Q: What does r2SCAN+rVV10 with HSE06 band edges give for platinum in an interstitial position in monoclinic BiSbTe₃ in P2/m (chemically ordered alloy, growth conditions giving the lowest formation energy, Δμ(Pt) = -1.14 eV with respect to elemental Pt) (remark: an unsure finite-size correction; a lower state may be missing; not checked against measurements)?
A: The formation energy (charge +2, Fermi level at VBM) is 1.88 eV, the formation energy (charge 0, Fermi level at VBM) is 1.71 eV and the formation energy with the Fermi level at midgap is 1.71 eV.

Task: estimate the r2SCAN with HSE06 band edges result for substitutional boron on the gallium site in luzonite Ga₀.₇₅Al₀.₂₅As in P4̄3m (chemically ordered alloy, growth conditions giving the lowest formation energy, Δμ(B) = -0.24 eV, Δμ(Ga) = -0.9 eV with respect to elemental B and Ga) (remark: not checked against measurements).
Answer: formation energy (charge 0, Fermi level at VBM) 1.09 eV and formation energy with the Fermi level at midgap 1.09 eV

Q: What does r2SCAN with HSE06 band edges give for B on P's site in InAl3P4 in P-43m (an ordered alloy, in the growth that favours it most, with chemical potentials relative to the elements of -0.25 eV for B and -0.76 eV for P) (remark: an unsure finite-size correction; not checked against measurements)?
A: The formation energy (charge +4, Fermi level at VBM) is 3.94 eV.

Task: estimate the r2SCAN+rVV10 with HSE06 band edges result for interstitial Si in orthorhombic Sb2Se3 in Pnma (in the growth that favours it most, with chemical potentials relative to the elements of -0.54 eV for Si) (remark: a lower state may be missing; not checked against measurements).
Answer: formation energy (charge +4, Fermi level at VBM) -1.68 eV, formation energy (charge +3, Fermi level at VBM) -0.98 eV, formation energy (charge +2, Fermi level at VBM) -0.81 eV, formation energy (charge 0, Fermi level at VBM) 1.84 eV and formation energy with the Fermi level at midgap 0.61 eV

Task: estimate the r2SCAN+rVV10 with HSE06 band edges result for substitutional boron on the selenium site in triclinic ordered GeSe₀.₂₅S₀.₇₅ in P1̄ (chemically ordered alloy, growth conditions giving the lowest formation energy, Δμ(B) = -0.38 eV, Δμ(Se) = -0.48 eV with respect to elemental B and Se) (remark: not checked against measurements).
Answer: formation energy (charge -3, Fermi level at VBM) 5.72 eV

Q: What does r2SCAN+rVV10 with HSE06 band edges give for Rh on Bi's site in rhombohedral Bi2Te3 in R-3m (in the growth that favours it most, with chemical potentials relative to the elements of -0.8 eV for Rh and -0.2 eV for Bi) (remark: the defect may not keep this charge in a larger cell; not checked against measurements)?
A: The formation energy (charge -1, Fermi level at VBM) is 2.08 eV and the formation energy (charge -2, Fermi level at VBM) is 3.28 eV.

Task: estimate the r2SCAN+rVV10 with HSE06 band edges result for interstitial O in Mg3CdTe4 in P-43m (an ordered alloy, in the growth that favours it most, with chemical potentials relative to the elements of -4.09 eV for O) (remark: a lower state may be missing; not checked against measurements).
Answer: formation energy (charge +1, Fermi level at VBM) 2.59 eV, formation energy (charge 0, Fermi level at VBM) 2.87 eV, formation energy (charge -2, Fermi level at VBM) 5.52 eV and formation energy with the Fermi level at midgap 2.76 eV

Q: What does r2SCAN with HSE06 band edges give for substitutional indium on the bismuth site in orthorhombic Ta₂Bi₂SrO₉ in Cmc2₁ (under the most favourable growth conditions for the dopant, Δμ_In = -2.98 eV and Δμ_Bi = -1.73 eV relative to the elemental phases) (remark: not checked against measurements)?
A: The formation energy (charge 0, Fermi level at VBM) is 1.07 eV and the formation energy with the Fermi level at midgap is 1.07 eV.

Task: estimate the r2SCAN with HSE06 band edges result for substitutional fluorine on the arsenic site in cubic ordered AlSb₀.₁₂₅As₀.₈₇₅ in F4̄3m (ordered-alloy host, defect on the 24g Wyckoff position with 4 Al neighbours (mean distance 2.47 Å), growth extreme that favours the defect, μ_F − μ_F(elemental) = -5.17 eV, μ_As − μ_As(elemental) = -1.25 eV) (remark: not checked against measurements).
Answer: formation energy (charge +2, Fermi level at VBM) 1.12 eV, formation energy (charge +1, Fermi level at VBM) 1.92 eV, formation energy (charge 0, Fermi level at VBM) 2.35 eV, formation energy (charge -1, Fermi level at VBM) 4.26 eV, formation energy (charge -2, Fermi level at VBM) 6.04 eV and formation energy with the Fermi level at midgap 2.35 eV

Q: What does r2SCAN with HSE06 band edges give for platinum in an interstitial position in zinc-blende CdS in F4̄3m (under the most favourable growth conditions for the dopant, Δμ_Pt = -0.14 eV relative to the elemental phase) (remark: a lower state may be missing; the defect may not keep this charge in a larger cell; an unsure finite-size correction; not checked against measurements)?
A: The formation energy (charge +3, Fermi level at VBM) is 1.11 eV.

Q: What does r2SCAN with HSE06 band edges give for substitutional tin on the arsenic site in cubic ordered In₀.₂₅Al₀.₇₅As in P4̄3m (chemically ordered alloy, growth conditions giving the lowest formation energy, Δμ(Sn) = 0 eV, Δμ(As) = -0.78 eV with respect to elemental Sn and As) (remark: not checked against measurements)?
A: The formation energy (charge +3, Fermi level at VBM) is 1.92 eV, the formation energy (charge +2, Fermi level at VBM) is 1.56 eV, the formation energy (charge +1, Fermi level at VBM) is 1.49 eV, the formation energy (charge -1, Fermi level at VBM) is 2.52 eV and the formation energy with the Fermi level at midgap is 1.44 eV.

Q: What does r2SCAN+rVV10 with HSE06 band edges give for substitutional chromium on the germanium site in cristobalite-like GeSe₂ in I4̄2d (under the most favourable growth conditions for the dopant, Δμ_Cr = -2.11 eV and Δμ_Ge = -0.9 eV relative to the elemental phases) (remark: the defect may not keep this charge in a larger cell; an unsure finite-size correction; not checked against measurements)?
A: The formation energy (charge -4, Fermi level at VBM) is 10.02 eV.